Calculated properties

Mn2Ti3O8 in C2/m by r²SCAN+U+rVV10 => ρ_calc 4.33 g/cm3, signed distance to the hull of all other phases (positive above) 41 meV/atom
BeZnSi2As4 (100) in I-4 by r²SCAN+rVV10 => specific surface energy 1.05 J m-2
Sc3PdSi3 in Pnma by DFT (r2SCAN) => calculated bandgap 0.00 eV
Sc2Ir5SiB2 in P4/mbm by DFT (r2SCAN) => equilibrium crystal shape (ECS) elongation 1, particle flatness (Wulff model) 1.14, average surface energy of the equilibrium crystal shape 2.08 J m-2, formation energy of a 5-nanometer particle -0.711 eV per atom, sphericity (Wulff construction) 0.95
β-indium monoselenide, neutral In-site vacancy (V_In) by DFT (r2SCAN) => total magnetic moment difference (cell with one vacancy minus perfect cell) 0.00 Bohr magnetons
Y2Zr2N3 (31-1) in C2/m by DFT (PBEsol) => work function 2.99 eV
spinel zinc indate, start: HSE06 by G0W0 from HSE06 with spin-orbit coupling => calculated bandgap 3.70 eV
realgar (tetraarsenic tetrasulfide) in P21/c, Si-for-As substitution (Si_As) by the study of a defect (r²SCAN+rVV10, along one configuration coordinate) => full width at half height of the defect luminescence band at 300 K 0.33 eV, total Huang-Rhys (HR) factor of the defect centre 9.8
MgBe2Te3 in Cc, (010) surface by DFT (r2SCAN) => specific surface energy 0.40 J m-2
Na3LiGa4Se6 in C2/m by r²SCAN+rVV10 => ρ_calc 4.24 g/cm3, signed distance to the hull of all other phases (positive above) 24 meV/atom, cohesive energy 3.36 eV per atom
Li2PbSiO4 in P3121 by DFT (r2SCAN) => ρ_calc 5.59 g/cm3, signed distance to the hull of all other phases (positive above) 30 meV/atom, cohesive energy 5.08 eV per atom
half-Heusler TiRhSb in F-43m, neutral Sb-site vacancy (V_Sb), in the antimony-rich limit by DFT (r2SCAN) => formation energy E_f 5.26 eV
KSnTe2 in I4/mcm by DFT (r2SCAN) => net magnetic moment μ 0.00 Bohr magnetons per atom
V6Ni16Si7 in Fm-3m by DFT (r2SCAN) => shear modulus of elasticity 107 GPa, elastic modulus 272 GPa
TaIr5Al4 in P4/mmm by r²SCAN+rVV10 => ρ_calc 15.07 g/cm3, signed distance to the hull of all other phases (positive above) -1 meV/atom, cohesive energy 7.11 eV per atom, total DOS at the Fermi energy 0.17 per eV per atom
In2Ga4O9 in P-3c1 by DFT (r2SCAN) => formation energy from the elements -1.96 eV per atom
Al2SbP in I-42d by r²SCAN+rVV10 => ρ_calc 3.52 g/cm3, signed distance to the hull of all other phases (positive above) 36 meV/atom, cohesive energy 3.90 eV per atom
Ti3MoIr in I4mm by DFT (r2SCAN) => atomic volume 15.5 Å^3/atom
Mn6AlSi in P4/mmm, neutral Mn vacancy by r²SCAN with the RPA's correction => manganese vacancy energy E_vac with the random-phase approximation (RPA) correction 1.84 eV
InAsTe3 in P21/m by rev-vdW-DF2 => formation energy from the elements -0.12 eV per atom
InTaO4 in C2/c by hybrid DFT (HSE06) => calculated smallest direct gap 4.66 eV
tantalum iridium telluride (TaIrTe4) in Pmn21 by r²SCAN+D4 => ρ_calc 9.04 g/cm3, signed distance to the hull of all other phases (positive above) -35 meV/atom, total DOS at the Fermi energy 0.15 per eV per atom
BaPtBi2 in P4/nmm by r²SCAN+rVV10 => atomic volume 31.1 Å^3/atom
RbAg3Al2 in Cmcm by BEEF-vdW => ρ_calc 5.26 g/cm3, signed distance to the hull of all other phases (positive above) -23 meV/atom, total DOS at the Fermi energy 0.30 per eV per atom